Calculated properties

Pb5Te3SSe (Cm) / SevenNet-0 (machine-learned potential) / lowest zone-centre optic mode frequency (negative when imaginary) 16.81 cm⁻¹
Ni<sub>3</sub>Sn (No. 194), -2.4% [1-100] uniaxial strain / MACE-MPA-0 (machine-learned potential) / lowest zone-centre optic mode frequency (negative when imaginary) 95.23 cm⁻¹
In<sub>5</sub>NAs<sub>3</sub>Sb (No. 160), external pressure of 2 GPa / DFT-PBEsol / lowest zone-centre optic mode frequency (negative when imaginary) 23.99 cm⁻¹
Cd<sub>4</sub>SnSe<sub>5</sub> (No. 139), +2% [110] uniaxial strain / DFT-r2SCAN / lowest zone-centre optic mode frequency (negative when imaginary) 28.15 cm⁻¹
B<sub>4</sub>N<sub>2</sub>PAs (No. 25) / DFT-r2SCAN / lowest zone-centre optic mode frequency (negative when imaginary) 212.1 cm⁻¹ / mean κ<sub>lat</sub> (T = 300 K) 39.89 W m-1 K-1 / Tr(κ<sub>L</sub>)/3 at 300 K with zero isotopic mass variance 40.45 W m-1 K-1
KTlGeCl<sub>6</sub> (No. 216), constrained to the CsKGeCl<sub>6</sub> lattice / vdW-DF / lowest zone-centre optic mode frequency (negative when imaginary) 16.46 cm⁻¹
WPdPt (Cmcm), +3.6% biaxial strain in the (100) plane / DFT-r2SCAN / lowest zone-centre optic mode frequency (negative when imaginary) 68.56 cm⁻¹
SrRu<sub>2</sub>S<sub>4</sub>O<sub>2</sub> (No. 5), (001) biaxial strain, ε = +2% / DFT-PBEsol / lowest zone-centre optic mode frequency (negative when imaginary) 49.68 cm⁻¹
NaLiSrSiO<sub>4</sub> (No. 82) / DFT-r2SCAN / lowest zone-centre optic mode frequency (negative when imaginary) 156.2 cm⁻¹ / relative permittivity ε<sub>r</sub> (electronic contribution, averaged over directions) 2.813 / directionally averaged long-wavelength refractive index 1.677 / birefringence (n<sub>e</sub> − n<sub>o</sub>) 0.026
SrNbSbO<sub>6</sub> (No. 8) / MACE-MPA-0+D3(BJ) (machine-learned potential) / lowest zone-centre optic mode frequency (negative when imaginary) 97.91 cm⁻¹
molybdenum dinitride (MoN<sub>2</sub>) (No. 187), (0001) biaxial strain, ε = -2% / DFT-PBEsol / lowest zone-centre optic mode frequency (negative when imaginary) 591.7 cm⁻¹ / mean κ<sub>lat</sub> (T = 300 K) 188.6 W m-1 K-1 / κ<sub>ph</sub>(300 K) perpendicular to the c axis 171.8 W m-1 K-1 / c-axis κ<sub>lat</sub> at 300 K 222.2 W m-1 K-1 / Tr(κ<sub>L</sub>)/3 at 300 K with zero isotopic mass variance 264.9 W m-1 K-1
TiNbC<sub>2</sub> (No. 25), constrained to the WNbC<sub>2</sub> lattice / DFT-PBEsol / lowest zone-centre optic mode frequency (negative when imaginary) 58.19 cm⁻¹
Ca<sub>2</sub>ZnSi (No. 38) / PET-MAD-S 1.6 (machine-learned potential) / lowest zone-centre optic mode frequency (negative when imaginary) 139.4 cm⁻¹
WMo<sub>2</sub>STe<sub>3</sub>Se<sub>2</sub> (No. 8), (001) biaxial strain, ε = +1.5% / rVV10 / lowest zone-centre optic mode frequency (negative when imaginary) 73.36 cm⁻¹
Bi3FeO (Pm-3m) / DFT-PBEsol (remark: not the ground state) / lowest zone-centre optic mode frequency (negative when imaginary) -99.79 cm⁻¹
Zn2SnO4 (Cmmm) / rigid-ion Morse (force field) / lowest zone-centre optic mode frequency (negative when imaginary) 83.53 cm⁻¹